Calculated properties

At the DFT (r2SCAN) level, MnCdV2O7 (C2) (remark: not the ground state) shows a shear modulus (Hill average) of 30.81 GPa, a Young's modulus (Hill average) of 83.39 GPa, a highest zone-centre vibration of the computed cell of 882.6 cm⁻¹, a largest spin moment on one atom of 4.045 μB, an energy of mixing from Mn2V2O7 and Cd2V2O7 in the C2/m structure of 1.793 meV/atom and a Poisson's ratio (Hill average) of 0.353.
According to PET-OMAD-S+D3(BJ) (machine-learned potential), InBi2SbTe6 (No. 6) has a shear modulus (Hill average) of 18.67 GPa, a Young's modulus (Hill average) of 49.38 GPa and a Poisson's ratio (Hill average) of 0.323.